DFT results

With rev-vdW-DF2, we obtain for (3,3-dimethyl-1-butyne)dicobalt hexacarbonyl on the bare Ti(0001) surface (molecular adsorption, coverage 0.84 nm⁻²) (remark: the program warned about an electronic state; partly dissociated, with a bond stretched by over 18%; at best metastable, as a reacted form is lower in r2SCAN+rVV10) a shortest bond length between an Co atom of the adsorbate and an Ti atom of the surface of 2.48 Å.